Simulation summary

Formula	Space group	Case	Theory	Binding energy for single-Ag insertion [eV]	Effective volume of one added silver atom [Å^3]	M_tot(host cell + one Ag atom) − M_tot(host cell) [μ_B]
cubic CdS	#216	Ag_i	r2SCAN	-2.05	21.9	0.00